Pu$_{2}$InSi (P4/mmm) by DFT-PBEsol (remark: not the ground state) → atomic volume 21.8 A^3/atom
CsRbIrCl4Br2 (I-4m2), +3.6% biaxial strain in the (001) plane, other dimensions held by DFT-PBEsol (remark: doubtful: the average over energy may be far from the value at the Fermi level itself, and can even change the other way) → DOS within ~0.2 eV of E$_{F}$ 0.817 states/eV per atom
In6Te2Se3S (P3m1) by r2SCAN+D3(BJ) → formation energy per atom -0.58 eV atom⁻¹
Li2BaCrO4 (I-42m), spins up-up-down-down by DFT-PBEsol → max. atomic spin moment m$_{s}$ 1.434 μB, ΔE relative to the FM-initialised state -1.087 meV per Cr atom